Relaxed structures from a DFT study of these cases:
- MoCl5 adsorbed on a full inhibitor layer of bis(dimethylamino)dimethylsilane (bound by SiMe2(NMe2)2 + H* → SiC4H12N* + C2H7N; 2.0 per nm²) on amorphous MoO3 with 4.1 OH per nm² (a model of molybdenum's native oxide)
- the reaction MoCl5 → MoCl4* + Cl* at a full inhibitor layer of bis(dimethylamino)dimethylsilane (bound by SiMe2(NMe2)2 + H* → SiC4H12N* + C2H7N; 2.0 per nm²) on amorphous MoO3 with 4.1 OH per nm² (a model of molybdenum's native oxide)
- the reaction O-H* + MoCl5 → O-MoCl4* + HCl at a full inhibitor layer of bis(dimethylamino)dimethylsilane (bound by SiMe2(NMe2)2 + H* → SiC4H12N* + C2H7N; 2.0 per nm²) on amorphous MoO3 with 4.1 OH per nm² (a model of molybdenum's native oxide)
- the reaction O-[C4H12NSi]* + MoCl5 → O-MoCl4* + [C4H12NSi]Cl at a full inhibitor layer of bis(dimethylamino)dimethylsilane (bound by SiMe2(NMe2)2 + H* → SiC4H12N* + C2H7N; 2.0 per nm²) on amorphous MoO3 with 4.1 OH per nm² (a model of molybdenum's native oxide)
- MoCl5 adsorbed on a full inhibitor layer of bis(dimethylamino)dimethylsilane (bound by SiMe2(NMe2)2 + H* → SiC4H12N* + C2H7N; 2.0 per nm²), less one molecule per cell, on amorphous MoO3 with 4.1 OH per nm² (a model of molybdenum's native oxide)
- the reaction O-H* + MoCl5 → O-MoCl4* + HCl at a full inhibitor layer of bis(dimethylamino)dimethylsilane (bound by SiMe2(NMe2)2 + H* → SiC4H12N* + C2H7N; 2.0 per nm²), less one molecule per cell, on amorphous MoO3 with 4.1 OH per nm² (a model of molybdenum's native oxide)
- the reaction MoCl5 → MoCl4* + Cl* at a full inhibitor layer of bis(dimethylamino)dimethylsilane (bound by SiMe2(NMe2)2 + H* → SiC4H12N* + C2H7N; 2.0 per nm²), less one molecule per cell, on amorphous MoO3 with 4.1 OH per nm² (a model of molybdenum's native oxide)
- the reaction O-[C4H12NSi]* + MoCl5 → O-MoCl4* + [C4H12NSi]Cl at a full inhibitor layer of bis(dimethylamino)dimethylsilane (bound by SiMe2(NMe2)2 + H* → SiC4H12N* + C2H7N; 2.0 per nm²), less one molecule per cell, on amorphous MoO3 with 4.1 OH per nm² (a model of molybdenum's native oxide)

They can include metastable forms and reference structures, such as a clean host or a free molecule. Learned potentials proposed many of the starting structures, and made any amorphous part.

A slab (C8Cl5H28Mo25N2O75Si2, net moment 1 μB), relaxed in r2SCAN+rVV10 with the first 43 atoms held:
145
Lattice="13 0 0 -6.5 11.2583 0 0 0 30" pbc="T T F"
O -2.151 4.494 6
O -0.95 9.185 7.229
O 8.567 1.091 7.396
Mo -2.117 4.834 7.626
O -1.539 6.527 7.747
O 6.435 5.624 7.984
O 9.152 5.327 8.115
O -0.499 4.087 8.322
O 10.257 3.019 8.43
O 5.813 8.746 8.506
O 2.169 2.164 8.592
O 3.189 4.625 8.637
Mo -1.074 8.255 8.609
O 0.763 7.199 8.722
Mo 8.963 1.84 8.828
O 2.924 8.847 8.979
O 7.749 3.328 9.081
Mo 7.602 5.463 9.164
O -2.623 8.65 9.317
O 4.824 2.537 9.488
Mo 2.947 3.269 9.6
O 0.022 9.267 9.84
O 9.829 0.616 9.915
O -0.38 1.605 9.937
O 7.693 7.056 9.885
Mo 1.635 8.255 9.87
Mo -0.291 3.282 9.985
O -5.095 9.765 10.029
O 7.378 1.193 10.089
Mo 6.277 8.704 10.109
O -2.503 11.09 10.23
Mo 6.331 2.698 10.397
O 1.331 3.843 10.587
O 6.424 4.612 10.554
O -1.199 6.78 10.633
O 5.244 7.024 10.683
O 5.21 9.742 10.908
Mo -3.538 9.984 10.949
O 9.081 5.018 10.977
O -1.529 3.874 11.064
O 2.178 7.141 11.236
O 3.85 4.557 11.278
O 2.118 9.838 11.312
O 3.046 2.056 11.457
Mo 9.027 0.252 11.623
O 9.077 2.451 11.697
Mo 4.9 5.764 11.888
O -2.71 8.593 11.982
O 5.972 2.431 12.054
Mo -1.506 7.237 12.248
Mo 9.661 4.037 12.287
O 7.204 8.275 12.409
O -4.081 10.901 12.352
O 10.327 0.198 12.666
O 7.551 0.517 12.844
O 0.159 7.729 12.771
O -2.156 5.777 12.961
Mo 2.764 1.723 13.142
O 0.875 2.099 13.052
O 6.09 5.105 13.074
O 3.91 6.689 13.088
Mo 1.973 7.094 13.214
O 11.078 3.116 13.514
O 4.551 0.745 13.643
O 8.562 4.387 13.592
O 3.349 3.115 13.876
O 1.498 5.634 13.903
Mo 6.301 1.154 14.001
Mo 7.178 8.363 14.142
Mo -0.522 2.31 14.269
O -1.835 8.12 14.421
O 2.195 8.268 14.45
O 6.602 2.799 14.661
O 5.804 9.318 14.68
O 7.111 6.717 14.841
O -4.324 9.029 14.843
O 11.999 0.749 14.91
O 2.142 0.791 14.931
Mo 6.737 4.745 14.88
H -2.25 10.886 14.936
H 2.886 9.546 14.975
O 6.585 0.159 15.326
O 3.356 10.35 15.355
O 0 3.254 15.568
O 5.35 4.9 15.783
O -2.459 10.487 15.815
Mo -2.504 8.477 15.947
O 8.084 4.669 16.243
Mo 4.922 10.449 16.273
O -3.306 6.907 16.405
H 2.424 6.276 16.507
Mo -4.353 11.131 16.465
O -6.072 10.715 16.694
O -1.065 8.408 17.023
H 2.68 7.92 17.14
H 1.487 9.991 17.092
H 0.5 5.006 17.207
O 4.883 9.064 17.222
C 2.364 6.913 17.397
O -3.78 9.372 17.399
O 11.006 0.488 17.472
Mo 8.602 5.841 17.605
O 2.49 0.995 17.661
H -4.483 8.807 17.781
N 1.026 6.904 17.939
C 0.486 5.577 18.143
H 3.076 6.503 18.131
C 1.123 9.842 18.11
H -0.81 3.11 18.241
O 7.746 7.2 18.256
Si 0.096 8.322 18.262
H 0.525 10.718 18.372
H 0.503 1.979 18.546
Cl 3.816 3.875 18.511
H -0.538 5.619 18.517
O 7.116 4.653 18.667
O 9.805 5.284 18.654
H 1.98 9.792 18.785
C -0.451 2.343 18.93
H 9.35 2.558 18.948
H 1.1 5.026 18.867
Si 11.247 1.042 19.068
H 6.639 9.523 19.409
H 8.797 0.976 19.474
Cl 6.012 1.879 19.53
C 9.602 1.703 19.58
Mo 5.778 4.195 19.63
H -5.717 11.173 19.581
H -1.568 7.306 19.796
C -0.897 8.166 19.809
H -0.277 2.81 19.903
H -1.514 9.059 19.938
C 6.59 10.446 20.005
N 5.239 10.976 20.037
Cl 5.023 6.343 20.088
H 8.026 7.446 20.133
H 4.195 9.133 20.077
H 9.614 2.051 20.615
H -0.248 8.075 20.683
C 4.297 10.061 20.656
H 3.317 10.525 20.757
H 6.926 10.2 21.017
Cl 8.538 7.558 21.319
H 4.647 9.783 21.657
Cl 6.336 4.028 21.828

A slab (C8Cl4H27Mo25N2O75Si2, net moment 1 μB), relaxed in r2SCAN+rVV10 with the first 43 atoms held:
143
Lattice="13 0 0 -6.5 11.2583 0 0 0 30" pbc="T T F"
O -2.151 4.494 6
O -0.95 9.185 7.229
O 8.567 1.091 7.396
Mo -2.117 4.834 7.626
O -1.539 6.527 7.747
O 6.435 5.624 7.984
O 9.152 5.327 8.115
O -0.499 4.087 8.322
O 10.257 3.019 8.43
O 5.813 8.746 8.506
O 2.169 2.164 8.592
O 3.189 4.625 8.637
Mo -1.074 8.255 8.609
O 0.763 7.199 8.722
Mo 8.963 1.84 8.828
O 2.924 8.847 8.979
O 7.749 3.328 9.081
Mo 7.602 5.463 9.164
O -2.623 8.65 9.317
O 4.824 2.537 9.488
Mo 2.947 3.269 9.6
O 0.022 9.267 9.84
O 9.829 0.616 9.915
O -0.38 1.605 9.937
O 7.693 7.056 9.885
Mo 1.635 8.255 9.87
Mo -0.291 3.282 9.985
O -5.095 9.765 10.029
O 7.378 1.193 10.089
Mo 6.277 8.704 10.109
O -2.503 11.09 10.23
Mo 6.331 2.698 10.397
O 1.331 3.843 10.587
O 6.424 4.612 10.554
O -1.199 6.78 10.633
O 5.244 7.024 10.683
O 5.21 9.742 10.908
Mo -3.538 9.984 10.949
O 9.081 5.018 10.977
O -1.529 3.874 11.064
O 2.178 7.141 11.236
O 3.85 4.557 11.278
O 2.118 9.838 11.312
O 3.031 2.053 11.447
Mo 9.025 0.252 11.617
O 9.063 2.447 11.705
Mo 4.903 5.763 11.886
O -2.712 8.592 11.979
O 5.969 2.44 12.055
Mo 9.656 4.036 12.29
Mo -1.514 7.231 12.252
O -4.088 10.905 12.348
O 7.166 8.27 12.401
O 10.313 0.199 12.674
O 7.516 0.49 12.816
O 0.152 7.721 12.787
O -2.155 5.76 12.945
Mo 2.737 1.724 13.135
O 0.869 2.139 13.054
O 6.105 5.095 13.079
O 3.919 6.68 13.077
Mo 1.96 7.082 13.215
O 11.062 3.124 13.517
O 4.563 0.716 13.597
O 8.562 4.4 13.594
O 3.384 3.09 13.866
O 1.51 5.607 13.888
Mo 6.283 1.133 13.971
Mo 7.12 8.359 14.136
Mo -0.535 2.326 14.281
O -1.901 8.043 14.426
O 2.207 8.232 14.462
O 6.625 2.813 14.627
O 5.75 9.325 14.663
O 7.022 6.714 14.821
O -4.387 9.02 14.848
O 2.147 0.79 14.899
O 11.985 0.763 14.901
Mo 6.722 4.692 14.877
H -2.283 10.817 14.887
H 2.873 9.553 15.017
O 6.589 0.161 15.301
O 3.322 10.371 15.377
O -0.029 3.262 15.589
O 5.287 4.874 15.705
O -2.484 10.448 15.776
Mo -2.57 8.423 15.954
O 7.963 4.76 16.222
Mo 4.903 10.458 16.282
Mo -4.36 11.122 16.441
O -3.432 6.898 16.452
H 2.225 6.391 16.69
O -6.082 10.714 16.66
O -1.142 8.379 17.026
O 4.865 9.074 17.229
H 2.478 8.029 17.317
H 1.258 10.093 17.26
O -3.787 9.4 17.401
O 11.008 0.499 17.476
O 2.473 0.98 17.641
H 0.423 5.031 17.558
C 2.208 7.011 17.593
Mo 8.367 5.981 17.71
Cl 6.107 2.078 17.785
H -4.502 8.866 17.814
Cl 3.508 3.833 18.199
N 0.898 6.975 18.224
O 7.646 7.447 18.219
H -0.788 3.065 18.297
H 2.971 6.627 18.279
C 0.889 9.905 18.269
Si -0.086 8.345 18.385
O 6.827 4.928 18.532
C 0.421 5.627 18.479
H 0.275 10.762 18.553
H 0.493 1.916 18.65
O 9.53 5.487 18.825
H -0.594 5.64 18.879
H 1.745 9.851 18.946
C -0.468 2.294 19.001
H 9.369 2.591 18.989
Si 11.212 1.004 19.103
Mo 5.557 3.906 19.159
H 1.07 5.121 19.202
H 8.733 0.999 19.363
H 6.569 9.444 19.501
C 9.556 1.684 19.569
H -5.785 11.097 19.612
H -1.877 7.348 19.786
C -1.255 8.245 19.814
H -1.919 9.113 19.798
H -0.316 2.762 19.977
H 4.142 9.068 20.129
C 6.515 10.389 20.057
N 5.164 10.927 20.056
H 9.524 1.954 20.626
Cl 4.707 5.507 20.628
C 4.207 10.021 20.67
H 3.217 10.474 20.704
H -0.711 8.251 20.761
Cl 6.105 2.618 20.946
H 6.842 10.192 21.084
H 4.508 9.798 21.7

A slab (C8Cl5H28Mo25N2O75Si2, net moment 1 μB), relaxed in r2SCAN+rVV10 with the first 43 atoms held:
145
Lattice="13 0 0 -6.5 11.2583 0 0 0 30" pbc="T T F"
O -2.151 4.494 6
O -0.95 9.185 7.229
O 8.567 1.091 7.396
Mo -2.117 4.834 7.626
O -1.539 6.527 7.747
O 6.435 5.624 7.984
O 9.152 5.327 8.115
O -0.499 4.087 8.322
O 10.257 3.019 8.43
O 5.813 8.746 8.506
O 2.169 2.164 8.592
O 3.189 4.625 8.637
Mo -1.074 8.255 8.609
O 0.763 7.199 8.722
Mo 8.963 1.84 8.828
O 2.924 8.847 8.979
O 7.749 3.328 9.081
Mo 7.602 5.463 9.164
O -2.623 8.65 9.317
O 4.824 2.537 9.488
Mo 2.947 3.269 9.6
O 0.022 9.267 9.84
O 9.829 0.616 9.915
O -0.38 1.605 9.937
O 7.693 7.056 9.885
Mo 1.635 8.255 9.87
Mo -0.291 3.282 9.985
O -5.095 9.765 10.029
O 7.378 1.193 10.089
Mo 6.277 8.704 10.109
O -2.503 11.09 10.23
Mo 6.331 2.698 10.397
O 1.331 3.843 10.587
O 6.424 4.612 10.554
O -1.199 6.78 10.633
O 5.244 7.024 10.683
O 5.21 9.742 10.908
Mo -3.538 9.984 10.949
O 9.081 5.018 10.977
O -1.529 3.874 11.064
O 2.178 7.141 11.236
O 3.85 4.557 11.278
O 2.118 9.838 11.312
O 3.027 2.054 11.472
Mo 9.021 0.257 11.622
O 9.061 2.451 11.711
Mo 4.9 5.764 11.889
O -2.698 8.606 11.986
O 5.964 2.428 12.052
Mo -1.499 7.244 12.247
Mo 9.646 4.043 12.302
O 7.235 8.274 12.366
O -4.09 10.895 12.356
O 10.324 0.209 12.661
O 7.53 0.506 12.847
O 0.169 7.74 12.758
O -2.162 5.793 12.966
Mo 2.718 1.687 13.145
O 0.845 2.065 13.076
O 6.086 5.09 13.065
O 3.918 6.699 13.083
Mo 1.977 7.105 13.208
O 11.065 3.143 13.531
O 4.554 0.711 13.625
O 8.55 4.403 13.599
O 3.324 3.049 13.921
O 1.501 5.64 13.884
Mo 6.274 1.165 13.982
Mo 7.179 8.37 14.099
Mo -0.536 2.355 14.311
O -1.781 8.127 14.427
O 2.201 8.282 14.441
O 6.533 2.844 14.634
O 5.847 9.409 14.583
O 6.986 6.733 14.772
O -4.304 8.965 14.831
O 2.132 0.706 14.938
Mo 6.663 4.747 14.927
H 2.903 9.604 14.917
O 11.987 0.834 15.036
H -2.241 10.816 14.976
O 6.581 0.231 15.344
O 3.373 10.418 15.265
O 0.045 3.351 15.538
O 5.201 4.915 15.71
Mo -2.503 8.397 15.945
O -2.45 10.424 15.853
O 7.848 4.726 16.25
Mo 4.911 10.394 16.244
H 1.84 5.89 16.337
O -3.306 6.778 16.287
Mo -4.366 11.053 16.473
H 1.438 9.661 16.75
O -6.082 10.624 16.718
H 2.459 7.485 16.815
O 4.801 8.908 17.015
O 10.418 4.137 17.094
O -1.124 8.286 17.077
C 2.096 6.531 17.187
O -3.796 9.279 17.399
Mo 9.347 5.356 17.524
O 10.989 0.286 17.576
O 2.485 0.922 17.665
H 0.128 4.8 17.711
H 2.913 6.048 17.732
H -4.51 8.734 17.774
C 1.226 9.621 17.818
N 0.95 6.709 18.069
H 0.737 10.562 18.081
Cl 7.093 6.914 18.173
Si 0.145 8.191 18.251
H 2.176 9.557 18.354
H -0.966 2.916 18.528
C 0.432 5.438 18.548
H 0.422 1.835 18.591
O 8.106 4.257 18.818
O -2.958 6.068 18.92
C -0.503 2.11 19.101
H 1.211 4.903 19.105
Si 11.288 0.72 19.206
H 9.224 2.024 19.197
H -0.42 5.583 19.211
Cl 4.774 4.841 19.304
H 7.103 9.455 19.578
H 8.891 0.408 19.81
C 9.617 1.221 19.826
H -1.373 9.247 19.84
H -5.566 11.189 19.79
Mo 6.942 5.05 19.851
C -0.733 8.362 19.867
H 4.783 8.625 19.877
N 5.418 10.637 20.049
H -0.257 2.493 20.093
H -1.364 7.506 20.101
C 6.837 10.353 20.153
H 3.542 9.765 20.434
H -2.501 5.286 20.462
C 4.603 9.518 20.49
H -0.011 8.489 20.677
H 9.686 1.604 20.846
H 7.114 10.162 21.197
Cl 6.805 3.396 21.408
Cl 7.444 6.613 21.394
Cl -2.237 4.6 21.537
H 4.833 9.264 21.532

A slab (C8H28Mo24N2O75Si2), relaxed in r2SCAN+rVV10 with the first 43 atoms held:
139
Lattice="13 0 0 -6.5 11.2583 0 0 0 30" pbc="T T F"
O -2.151 4.494 6
O -0.95 9.185 7.229
O 8.567 1.091 7.396
Mo -2.117 4.834 7.626
O -1.539 6.527 7.747
O 6.435 5.624 7.984
O 9.152 5.327 8.115
O -0.499 4.087 8.322
O 10.257 3.019 8.43
O 5.813 8.746 8.506
O 2.169 2.164 8.592
O 3.189 4.625 8.637
Mo -1.074 8.255 8.609
O 0.763 7.199 8.722
Mo 8.963 1.84 8.828
O 2.924 8.847 8.979
O 7.749 3.328 9.081
Mo 7.602 5.463 9.164
O -2.623 8.65 9.317
O 4.824 2.537 9.488
Mo 2.947 3.269 9.6
O 0.022 9.267 9.84
O 9.829 0.616 9.915
O -0.38 1.605 9.937
O 7.693 7.056 9.885
Mo 1.635 8.255 9.87
Mo -0.291 3.282 9.985
O -5.095 9.765 10.029
O 7.378 1.193 10.089
Mo 6.277 8.704 10.109
O -2.503 11.09 10.23
Mo 6.331 2.698 10.397
O 1.331 3.843 10.587
O 6.424 4.612 10.554
O -1.199 6.78 10.633
O 5.244 7.024 10.683
O 5.21 9.742 10.908
Mo -3.538 9.984 10.949
O 9.081 5.018 10.977
O -1.529 3.874 11.064
O 2.178 7.141 11.236
O 3.85 4.557 11.278
O 2.118 9.838 11.312
O 3.037 2.052 11.451
Mo 9.02 0.253 11.624
O 9.069 2.453 11.714
Mo 4.908 5.758 11.89
O -2.718 8.581 11.964
O 5.972 2.442 12.055
Mo 9.67 4.043 12.283
Mo -1.508 7.233 12.256
O 7.2 8.289 12.35
O -4.076 10.897 12.357
O 10.317 0.198 12.671
O 7.534 0.513 12.85
O 0.163 7.733 12.766
O -2.132 5.745 12.935
O 0.841 2.027 13.019
Mo 2.747 1.706 13.133
O 6.102 5.084 13.08
O 3.914 6.676 13.078
Mo 1.959 7.082 13.209
O 11.104 3.089 13.493
O 4.564 0.771 13.623
O 8.618 4.418 13.623
O 3.296 3.111 13.872
O 1.491 5.612 13.882
Mo 6.294 1.194 13.992
Mo 7.136 8.39 14.084
Mo -0.524 2.265 14.257
O -1.876 8.054 14.389
O 2.203 8.237 14.456
O 6.599 2.869 14.628
O 5.759 9.356 14.59
O 7.023 6.74 14.77
O -4.39 9.062 14.797
O 11.984 0.738 14.95
O 2.15 0.776 14.909
Mo 6.73 4.782 14.92
H -2.247 10.786 14.945
H 2.875 9.52 15
O 6.581 0.254 15.353
O 3.333 10.326 15.387
O 0.076 3.259 15.505
H -0.802 4.72 15.754
O 5.301 4.907 15.766
O -2.478 10.411 15.818
Mo -2.568 8.329 15.937
O -1.478 5.401 15.97
O 7.978 4.73 16.219
O -3.526 6.906 16.293
Mo 4.924 10.39 16.265
O 10.147 3.106 16.425
Mo -4.338 11.091 16.432
H 2.235 6.197 16.481
Mo 9.916 4.763 16.7
O -6.062 10.674 16.66
O -1.161 8.213 17.041
H 2.55 7.813 17.135
O 4.939 8.95 17.133
H 1.311 9.855 17.185
C 2.28 6.793 17.4
O -3.816 9.328 17.397
O 11.017 0.35 17.535
O 2.51 0.946 17.64
H 0.645 4.738 17.622
H -4.564 8.805 17.707
H 3.082 6.382 18.025
N 1.014 6.754 18.115
C 0.924 9.679 18.19
H -0.818 2.956 18.343
Si -0.014 8.087 18.305
O 10.003 4.952 18.381
H 0.268 10.519 18.43
C 0.642 5.402 18.492
H 0.499 1.823 18.615
H -0.353 5.375 18.937
H 1.766 9.681 18.887
C -0.45 2.181 19.017
Si 11.255 0.872 19.137
H 9.398 2.437 19.129
H 1.357 4.993 19.217
H 8.792 0.81 19.434
H 6.664 9.367 19.418
H -5.703 11.016 19.606
C 9.599 1.506 19.664
H -1.763 7.045 19.705
C -1.101 7.909 19.796
H -1.731 8.796 19.894
H -0.264 2.635 19.992
C 6.613 10.281 20.029
H 4.257 8.932 20.074
N 5.26 10.803 20.087
H 9.581 1.723 20.735
H -0.516 7.799 20.711
C 4.325 9.854 20.666
H 3.33 10.291 20.738
H 6.967 10.027 21.035
H 4.644 9.579 21.679

A slab (C8Cl5H28Mo25N2O75Si2, net moment 1 μB), relaxed in r2SCAN+rVV10 with the first 43 atoms held:
145
Lattice="13 0 0 -6.5 11.2583 0 0 0 30" pbc="T T F"
O -2.151 4.494 6
O -0.95 9.185 7.229
O 8.567 1.091 7.396
Mo -2.117 4.834 7.626
O -1.539 6.527 7.747
O 6.435 5.624 7.984
O 9.152 5.327 8.115
O -0.499 4.087 8.322
O 10.257 3.019 8.43
O 5.813 8.746 8.506
O 2.169 2.164 8.592
O 3.189 4.625 8.637
Mo -1.074 8.255 8.609
O 0.763 7.199 8.722
Mo 8.963 1.84 8.828
O 2.924 8.847 8.979
O 7.749 3.328 9.081
Mo 7.602 5.463 9.164
O -2.623 8.65 9.317
O 4.824 2.537 9.488
Mo 2.947 3.269 9.6
O 0.022 9.267 9.84
O 9.829 0.616 9.915
O -0.38 1.605 9.937
O 7.693 7.056 9.885
Mo 1.635 8.255 9.87
Mo -0.291 3.282 9.985
O -5.095 9.765 10.029
O 7.378 1.193 10.089
Mo 6.277 8.704 10.109
O -2.503 11.09 10.23
Mo 6.331 2.698 10.397
O 1.331 3.843 10.587
O 6.424 4.612 10.554
O -1.199 6.78 10.633
O 5.244 7.024 10.683
O 5.21 9.742 10.908
Mo -3.538 9.984 10.949
O 9.081 5.018 10.977
O -1.529 3.874 11.064
O 2.178 7.141 11.236
O 3.85 4.557 11.278
O 2.118 9.838 11.312
O 3.029 2.063 11.483
Mo 9.041 0.251 11.625
O 9.079 2.449 11.694
Mo 4.888 5.77 11.886
O -2.686 8.6 11.996
O 5.975 2.423 12.051
Mo 9.655 4.038 12.287
Mo -1.503 7.231 12.256
O -4.087 10.9 12.35
O 7.312 8.276 12.37
O 10.351 0.198 12.656
O 7.573 0.514 12.847
O 0.168 7.753 12.76
O -2.143 5.751 12.946
O 6.067 5.061 13.052
O 3.916 6.703 13.083
Mo 2.79 1.718 13.171
O 0.91 2.151 13.183
Mo 1.978 7.162 13.213
O 11.067 3.081 13.514
O 4.563 0.724 13.613
O 8.563 4.388 13.597
O 3.409 3.095 13.908
Mo 6.305 1.145 13.991
O 1.523 5.731 13.976
Mo 7.252 8.353 14.104
Mo -0.516 2.419 14.356
O 2.262 8.387 14.387
O -1.789 7.985 14.469
O 6.599 2.783 14.648
O 5.938 9.431 14.585
O 7.016 6.714 14.765
Mo 6.674 4.748 14.858
O -4.241 8.904 14.868
H 3.047 9.684 14.86
O 2.212 0.721 14.958
H -2.183 10.76 14.955
O 12.092 0.89 15.105
O 3.54 10.465 15.249
O 6.587 0.156 15.323
O -0.107 3.506 15.596
O 5.292 4.836 15.773
O -2.394 10.39 15.837
Mo -2.423 8.306 16.032
O 8.018 4.693 16.244
Mo 5.061 10.373 16.246
H 2.23 5.819 16.463
O -3.166 6.809 16.539
H 1.679 9.642 16.484
Mo -4.246 11.037 16.469
O -5.973 10.572 16.721
H -1.9 4.708 16.855
H 2.806 7.452 16.866
O 4.877 8.882 16.995
O -0.943 8.322 17.088
C 2.388 6.537 17.278
O -3.689 9.281 17.425
O 11.135 0.253 17.624
O -2.496 4.438 17.57
C 1.515 9.682 17.558
O 2.581 0.902 17.673
H 0.389 4.858 17.685
H -4.42 8.703 17.724
Mo 8.804 5.212 17.766
H 1.074 10.657 17.777
H 3.125 6.093 17.961
N 1.144 6.792 17.972
Cl 7.271 7.014 18.022
Si 0.385 8.35 18.115
H 2.48 9.614 18.064
C 0.512 5.597 18.487
H 0.514 1.906 18.66
H -0.917 2.938 18.776
O 8.103 4.186 18.882
H -0.463 5.818 18.923
Si 11.444 0.659 19.226
C -0.397 2.092 19.232
H 1.136 5.132 19.261
H 9.356 1.897 19.486
O -3.272 6.252 19.536
H 7.447 9.511 19.514
H 5.166 8.51 19.633
C -0.263 8.637 19.813
H -0.923 9.509 19.809
H 9.086 0.199 19.867
H -5.357 11.24 19.888
C 9.794 1.022 19.974
N 5.669 10.524 19.982
C -5.908 10.337 20.144
H -0.823 7.796 20.215
H 3.832 9.534 20.211
H -0.121 2.374 20.251
C 4.9 9.34 20.3
H 0.559 8.838 20.504
H 9.893 1.256 21.036
Mo -3.427 6.283 21.24
H -5.674 10.049 21.177
H 5.115 9.014 21.325
Cl 7.324 6.685 21.555
Cl -3.107 8.451 21.941
Cl 9.13 4.158 21.979
Cl -1.262 5.873 21.969

A slab (C8H28Mo24N2O75Si2), relaxed in r2SCAN+rVV10 with the first 43 atoms held:
139
Lattice="13 0 0 -6.5 11.2583 0 0 0 30" pbc="T T F"
O -2.151 4.494 6
O -0.95 9.185 7.229
O 8.567 1.091 7.396
Mo -2.117 4.834 7.626
O -1.539 6.527 7.747
O 6.435 5.624 7.984
O 9.152 5.327 8.115
O -0.499 4.087 8.322
O 10.257 3.019 8.43
O 5.813 8.746 8.506
O 2.169 2.164 8.592
O 3.189 4.625 8.637
Mo -1.074 8.255 8.609
O 0.763 7.199 8.722
Mo 8.963 1.84 8.828
O 2.924 8.847 8.979
O 7.749 3.328 9.081
Mo 7.602 5.463 9.164
O -2.623 8.65 9.317
O 4.824 2.537 9.488
Mo 2.947 3.269 9.6
O 0.022 9.267 9.84
O 9.829 0.616 9.915
O -0.38 1.605 9.937
O 7.693 7.056 9.885
Mo 1.635 8.255 9.87
Mo -0.291 3.282 9.985
O -5.095 9.765 10.029
O 7.378 1.193 10.089
Mo 6.277 8.704 10.109
O -2.503 11.09 10.23
Mo 6.331 2.698 10.397
O 1.331 3.843 10.587
O 6.424 4.612 10.554
O -1.199 6.78 10.633
O 5.244 7.024 10.683
O 5.21 9.742 10.908
Mo -3.538 9.984 10.949
O 9.081 5.018 10.977
O -1.529 3.874 11.064
O 2.178 7.141 11.236
O 3.85 4.557 11.278
O 2.118 9.838 11.312
O 3.007 2.062 11.464
Mo 9.034 0.253 11.624
O 9.074 2.443 11.698
Mo 4.895 5.767 11.885
O -2.705 8.591 11.982
O 5.997 2.46 12.062
Mo 9.651 4.038 12.295
Mo -1.513 7.23 12.258
O 7.249 8.256 12.342
O -4.106 10.9 12.341
O 10.331 0.189 12.668
O 0.17 7.728 12.752
O 7.554 0.51 12.875
O -2.163 5.751 12.937
Mo 2.743 1.692 13.148
O 6.102 5.09 13.062
O 3.914 6.679 13.08
O 0.871 2.062 13.152
Mo 1.949 7.084 13.207
O 4.596 0.745 13.445
O 11.056 3.107 13.523
O 8.55 4.375 13.602
Mo 6.246 1.173 13.935
O 3.368 3.057 13.906
O 1.497 5.606 13.872
Mo 7.241 8.349 14.078
Mo -0.555 2.332 14.333
O -1.774 7.998 14.424
O 2.21 8.235 14.456
O 6.52 2.85 14.628
O 5.885 9.34 14.591
O 7.1 6.696 14.767
O -4.257 9.005 14.758
O 2.345 0.671 14.944
Mo 6.689 4.745 14.88
O 11.986 0.786 15.005
H 2.986 9.492 14.987
O 6.424 0.219 15.335
O 3.461 10.287 15.368
O -0.054 3.313 15.61
O 5.235 4.971 15.658
H -1.546 10.71 15.693
Mo -2.513 8.169 15.971
O -2.307 10.227 16.078
O -3.437 6.719 16.188
O 7.872 4.653 16.282
Mo 5.036 10.345 16.282
H 2.176 5.836 16.422
Mo -4.211 10.958 16.444
O -5.97 10.634 16.623
H 1.27 9.514 16.659
H 2.622 7.487 16.889
O 5.02 8.897 17.132
O -1.161 7.831 17.151
C 2.343 6.508 17.272
O -3.858 9.103 17.339
O 11.104 0.283 17.578
H -4.593 8.533 17.636
O 2.623 0.786 17.677
C 1.068 9.494 17.731
H 0.528 4.597 17.823
H 3.19 6.115 17.847
Mo 8.594 5.438 17.882
H -2.008 6.037 17.856
H 0.476 10.382 17.964
N 1.162 6.592 18.12
Si 0.167 7.961 18.232
O -2.571 5.391 18.313
O 7.807 6.894 18.296
H 2.025 9.569 18.254
C 0.775 5.288 18.637
H 0.491 1.709 18.719
H -0.853 2.847 18.75
O 8.06 4.296 19
Si 11.319 0.618 19.239
H 1.6 4.848 19.209
C -0.425 1.975 19.251
H -0.09 5.365 19.297
H 6.846 9.146 19.335
H 9.36 2.085 19.361
H 8.867 0.41 19.564
H -5.609 10.814 19.614
C 9.64 1.135 19.822
C -0.688 8.074 19.874
H 4.485 8.549 19.884
H -1.347 8.945 19.882
C 6.739 10.024 19.986
N 5.358 10.473 20.041
H -1.304 7.198 20.086
H -0.16 2.262 20.271
C 4.46 9.438 20.526
H 3.435 9.805 20.568
H 0.035 8.183 20.684
H 9.63 1.277 20.904
H 7.087 9.738 20.986
H 4.747 9.131 21.539
